Computed values

formula  space group  system  method  a-axis lattice constant [Å]  lattice constant b [Å]  c-axis length [Å]  density [g cm⁻³]  nearest-neighbor distance averaged over all atoms [Å]  min. Ta–1NN distance [Å]
ZrTaTi2Si4  Pmm2  at 6 GPa  PBEsol  3.599  7.507  4.370  6.754  2.570  2.655